Formula; Space group; Functional; Remark; ΔE (vs. I41/amd phase) [meV per atom]
trigonal strontium disilicide; P-3m1, trigonal; HSE06; doubtful: it includes the strain energy of another functional's geometry; -30.29